[Sn(C<sub>6</sub>H<sub>4</sub>O<sub>7</sub>)(H<sub>2</sub>O)]²⁻(aq), seesaw, singlet, ligand bound by 1 alcohol O and 2 carboxyl O; ligand, in any protonation state: citrate by B3LYP-D4/C-PCM with 12 explicit outer waters => ⟨r(Sn–O_alc)⟩ 2.092 Å, average bond distance between Sn and the carboxyl O of the ligand 2.288 Å, mean Sn–O(water) bond distance 2.568 Å, H-bond count with outer waters (solute as donor) 1, number of H-bonds accepted from outer-shell waters 10